Computed values

Within r2SCAN, Sc impurity at the Sigma 3 (112) symmetric tilt boundary about [1-10] in bcc Mo (areal solute density 1/0.73 nm⁻²) (remark: not checked against measurements) is found to have a free surface segregation energy E_seg (bulk Mo substitutional reference, most stable site on either fracture surface, exothermic negative) of -1.20 eV.